Computed values

bare α-Al2O3(0001), intact adsorbed TaF5, coverage 0.73 per nm² | r²SCAN on r²SCAN+rVV10 geometries | vacuum-level shift upon adsorption (vs. the adsorbate-free surface): 0.74 eV
hydroxylated α-cristobalite SiO<sub>2</sub>(101) (single silanols, 4.9 OH/nm²), reacted atomic N (turned into NH (with H from the slab, on O)), θ = 0.61 nm⁻² | r²SCAN on r²SCAN+rVV10 geometries (remark: other products may be lower) | vacuum-level shift upon adsorption (vs. the adsorbate-free surface): -0.08 eV